DFT results

AlCl on the (101) face of Al/Cu-terminated θ-CuAl2 was studied in rev-vdW-DF2 (remark: this method missed its lab check on binding energies), where its harmonic Gibbs free energy of adsorption at 10 Pa and 200 °C equals -0.75 eV, its harmonic Gibbs free energy of adsorption at 10 Pa and 300 °C equals -0.52 eV and its harmonic Gibbs free energy of adsorption at 10 Pa and 400 °C equals -0.29 eV.